{"formula": "Mn2Au2O5", "sg": "C2/m, No. 12", "xc": "r2SCAN+U", "formation energy [eV per atom]": -1.19}
{"formula": "Ti2VGa", "sg": "P4/mmm", "xc": "r2SCAN meta-GGA", "formation energy [eV per atom]": -0.31}
{"formula": "V4Pd", "sg": "I4/m, No. 87", "xc": "r2SCAN+rVV10", "formation energy [eV per atom]": -0.13}
{"formula": "Cs2NaLuAl2V8Si14O46", "sg": "P2, No. 3", "xc": "r2SCAN+U+rVV10", "formation energy [eV per atom]": -2.87}
{"formula": "Ag2TeS3", "sg": "Cc, No. 9", "xc": "r2SCAN+rVV10", "formation energy [eV per atom]": -0.09}
{"formula": "V3Ni2Si", "sg": "Fd-3m, No. 227", "xc": "r2SCAN meta-GGA", "formation energy [eV per atom]": -0.35}
{"formula": "Fe3VO7", "sg": "R3", "xc": "r2SCAN+U", "formation energy [eV per atom]": -1.88}
{"formula": "Au5SbS4", "sg": "P-1, No. 2", "xc": "r2SCAN+rVV10", "formation energy [eV per atom]": -0.08}
{"formula": "NbV5In2", "sg": "P-4m2, No. 115", "xc": "r2SCAN meta-GGA", "formation energy [eV per atom]": 0.03}
{"formula": "FeCoAs2", "sg": "Cm, No. 8", "xc": "r2SCAN meta-GGA", "formation energy [eV per atom]": 0.12}
{"formula": "CoTa2O7", "sg": "I-4m2", "xc": "r2SCAN meta-GGA", "formation energy [eV per atom]": -2.36}
{"formula": "TiV5GaAl", "sg": "Cmmm", "xc": "r2SCAN meta-GGA", "formation energy [eV per atom]": -0.23}